monoclinic Ag3AlGa2O6 in C2/m | DFT-PBEsol | mean bond length between the Ag site and its 6 nearest neighbours 2.555 Å